{"compound": "monoclinic ZrS3(001) grown on cubic Mg2Ge(110)", "method": "r2SCAN+rVV10 with HSE06 band edges", "valence offset (film less substrate) [eV]": -1.22, "conduction offset (film less substrate) [eV]": 0.329}
{"compound": "trigonal Ag2F(10-10)/cubic ZnSe(100), lattice match 2", "method": "r2SCAN+rVV10", "remark": "this method failed a lab check: work of separation", "work of separation [J/m²]": 1.26}